DFT results

At the HSE level, Mg2SnSiAs4 [I-4] (+2% biaxial strain in the (100) plane, other dimensions held) shows an average nearest-neighbor distance of 2.483 angstrom, a shortest center-to-vertex distance in the Mg coordination polyhedron of 2.639 angstrom and a first-shell Mg bond distance (max.) of 2.677 angstrom.

At the optB88-vdW level, CdCl2-type MgCl$_{2}$ shows a Voigt–Reuss–Hill shear modulus of 13.46 GPa, a Young's modulus (Voigt–Reuss–Hill average) of 34.19 GPa, a stiffness matrix element C11 of 69.78 GPa, a stiffness matrix element C12 of 16.97 GPa and a stiffness matrix element C13 of 9.99 GPa.

At the r²SCAN level, NiGe$_{2}$ [C2/m] (+3% strain applied along the [100] axis) shows a cell parameter a of 8.552 angstrom, a b-axis lattice constant of 3.624 angstrom, a c of 6.965 angstrom, a calculated density of 7.446 g cm⁻³, an average nearest-neighbor distance of 2.450 angstrom and a shortest center-to-vertex distance in the Ni coordination polyhedron of 2.409 angstrom.

According to r²SCAN, In$_{2}$Bi$_{3}$Sb [P$\bar{6}$m2] (remark: doubtful: the k-mesh, or the interpolation on it, may be too coarse) has a volume per atom of 30.5 Å³/atom.